Simulation summary

r2SCAN+rVV10 gives the reaction Al-O + H2 → Al-H + H-O of one molecule with one Al-O bond in a-Al$_2$SiO$_5$ (at one 1.92 Å bond picked for a low transition state, with the attacked Al bonded to 5 O, and the leaving O to 3 Al at angles of 124° and 127° to the bond, in the product) (remark: a learned potential made the glass) a separation between the Al under attack and the departing O of 2.86 Å, a distance from the molecule-derived attacking H to the attacked Al site of 1.63 Å, a H···H distance (attacking atom of the molecule to transferred atom) of 1.35 Å and a distance between the leaving-group oxygen and the transferring hydrogen of 1.02 Å.
r²SCAN predicts that an In atom (bonded to 6 O; 3.78 Å from the defect) at interstitial H (charge -1; as H on metal; nearest metals Zn at 1.7 Å, Ga at 1.9 Å, Zn at 2.4 Å, Ga at 2.5 Å and In at 3.4 Å) in amorphous InGaZnO_x (In/Ga/Zn molar ratio 1/2/1) (remark: such values missed their lab check, which had only other elements; a learned potential made the glass; usually not the lowest form at this charge; the sign means little, as η is near 1) has a ¹¹⁵In quadrupolar coupling constant C_Q of 192 MHz and a quadrupolar asymmetry of 0.93.
transition-state theory with Eckart tunneling on ωB97M-V//ωB97X-D3(BJ) predicts that the gas-phase ligand-exchange reaction BCl(CH$_3$)$_2$ + Al(CH$_3$)$_3$ → B(CH$_3$)$_3$ + Al(CH$_3$)$_2$Cl (remark: not checked against measurements; overstated, as the saddle lies below the reactants) has a common logarithm of the high-pressure limiting rate coefficient in cm³ molecule⁻¹ s⁻¹ at 100 °C of -13.2, a common logarithm of the high-pressure limiting rate coefficient in cm³ molecule⁻¹ s⁻¹ at 200 °C of -13.6, a common logarithm of the high-pressure limiting rate coefficient in cm³ molecule⁻¹ s⁻¹ at 300 °C of -13.8 and a common logarithm of the high-pressure limiting rate coefficient in cm³ molecule⁻¹ s⁻¹ at 400 °C of -13.9.
harmonic transition-state theory on optB88-vdW//rev-vdW-DF2 gives the reaction cyclo[CCH(O)CH2CH2CCHCHCH2]* + O* → cyclo[CCH(O)CH2CH2CCHCHCH]* + OH* on Rh(100) (remark: the same calculation in rev-vdW-DF2 missed its lab check on barriers) a log₁₀(k$_1$/s⁻¹), forward step, per site with θ = 1 for each adsorbed reactant, T = 200 °C of 2.0, a log₁₀(k$_1$/s⁻¹), forward step, per site with θ = 1 for each adsorbed reactant, T = 300 °C of 3.9, a log₁₀(k$_1$/s⁻¹), forward step, per site with θ = 1 for each adsorbed reactant, T = 400 °C of 5.3 and a log10 of the reverse rate constant in s⁻¹ at 300 °C, per site at unit coverages of 1.1.